formula; case; theory; remark; result
2H-WS2 (space group P63/mmc) with N replacing 1.56% of the S atoms (5.7×10²⁰ cm⁻³); layered crystal in bulk form, neutral dopant superlattice, r2SCAN+rVV10 cell parameters of the undoped host, SOC excluded; LAK on r2SCAN+rVV10 geometries; not checked against measurements; "host-core-aligned shift of the valence band maximum (VBM) with doping 0.140 eV; unfolded spectral weight of the valence band maximum 87 %; N-projected weight of the valence-band edge 3.8 %; host-core-aligned shift of the conduction band minimum (CBM) with doping 0.048 eV; retained spectral weight at the conduction band minimum (CBM) 96 %; N character of the CBM 0.2 %"
InAs (F-43m) with Ga on 6.25% of the In sites (1.1×10²¹ cm⁻³); periodic array of neutral dopants, at the undoped r2SCAN+rVV10 lattice, no spin-orbit coupling; r2SCAN; not checked against measurements; "host-core-aligned shift of the valence band maximum (VBM) with doping -0.014 eV; unfolded spectral weight of the valence band maximum 99 %; Ga-projected weight of the valence-band edge 1.1 %; host-core-aligned shift of the conduction band minimum (CBM) with doping -0.062 eV; retained spectral weight at the conduction band minimum (CBM) 99 %; Ga character of the CBM 3.6 %"